crystal  symmetry  theory  remark  energy of mixing from TlGaF6 and TlGaCl6 in the R-3 structure [meV/atom]
triclinic Cl3 F3 Ga1 Tl1  P1  rev-vdW-DF2  doubtful: it includes the strain energy of another functional's geometry  30.16